amorphous La2Si2O7, one Kr atom / PBE0-D3(BJ) on r²SCAN+rVV10 geometries (remark: not checked against measurements; a learned potential made the glass; in some cells a lower path may be missing, or the top is approximate, as no saddle converged, or what the saddle joins is unconfirmed, or one of the path's saddles is unconfirmed, so the barrier may be too low, or the energy may include a settling of the glass, or the gas only turns or shifts at the saddle, or counted from a lower form of the glass) / migration barrier from the lowest-energy site to the highest saddle point on the most favorable path through the glass, median across 5 simulation cells: 2.81 eV
ZnSnO3 in the amorphous state, one Ne atom, at one cell's bottleneck, in a ring of 4 Sn, 1 Zn and 5 O atoms, centred 1.63 Å from the nearest atom of the undisturbed glass, closest contact Ne to O 2.20 Å / PBE0-D3(BJ) on r²SCAN+rVV10 geometries (remark: not checked against measurements; a learned potential made the glass; the energy may include a settling of the glass; a lower site may be missing) / bottleneck energy of the easiest diffusion path through the glass, relative to the most stable site: 1.70 eV
amorphous GeS2, one Ne atom / rev-vdW-DF2 on r²SCAN+rVV10 geometries (remark: not checked against measurements; a learned potential made the glass; in some cells the top is approximate, as no saddle converged, or a lower site may be missing, or the barrier is only a lower bound for its path) / migration barrier from the lowest-energy site to the highest saddle point on the most favorable path through the glass, median across 5 simulation cells: 0.35 eV